DFT results

Mn6FeCo5 (space group Immm), (001) surface, 17.8 Å film by vdW-DF-C09 => magnetic moment 1.9 μB/atom
ScZr2Co, (100) film, about 9 Å thick (on the ordered crystal's own axes) by HSE (remark: doubtful: a missing or small moment may come from starting with too little spin, or none) => work function 3.5 eV
LaPtNi3Pd (space group Imma) by MACE-MPA-0 (machine-learned potential) => elastic Debye temperature 302.8 K
Ir3Si (space group I4/mcm), (101) surface, 8.7 Å film by r²SCAN => mean distance to the nearest neighbour 2.415 Å, distance between the film's outermost nuclei 6.862 Å, shortest distance between two atoms 2.382 Å
In4PAs2Sb (space group P1) by mBEEF => computed gap between filled and empty levels 0.000 eV
ScCo2C (space group P6222), neutral C vacancy (VC), 36-atom cell, from the pure elements by SevenNet-0 (machine-learned potential) => formation energy 0.6 eV
Nb5Se4 (space group I4/m), Zr substituting for Nb (12-fold site), 1 in 15 by GGA-PBEsol => substitution energy -0.3 eV
Ag2SeO4 (silver selenate) (space group Fddd), (001) facet, 15.7 Å film by r²SCAN => electron affinity 5.4 eV
FeSi-type PtAl, Pt-site Co (CoPt), 1 in 32 by r²SCAN => lattice constant a 4.871 Å, mean distance from the doped site to its 7 nearest neighbours 2.549 Å, change in volume per atom -0.497 %
Ta3W2 (space group I4/mmm) by HSE => density of states within about 0.4 eV of the Fermi level 0.766 states/eV per atom
Cr2TiO4 (space group C2/c), Ti-site Nb (NbTi), 1 in 4 by TASK => net spin moment of the cell 1 μB, largest spin moment on one atom 3.782 μB
SiO2 (silica) (space group C2/m), Si-site As (AsSi) (site 1 of 3), 1 in 12 by GGA-PBEsol => net spin moment of the cell 1 μB, largest spin moment on one atom 0.219 μB